Computed values

compound, system, theory, remark, ¹¹⁵In quadrupolar coupling constant C_Q [MHz]
amorphous In-Ga-Zn oxide (In:Ga:Zn = 2:1:2), "In atom (bonded to 6 O; 3.73 Å from the defect) at an O vacancy (charge +2; the missing O was bonded to 2 In and 2 Zn; nearest metals Zn at 1.8 Å, In at 2.3 Å, Zn at 2.9 Å, In at 2.9 Å and Zn at 3.2 Å)", LAK on r2SCAN geometries, "such values missed their lab check, which had only other elements; a learned potential made the glass", 222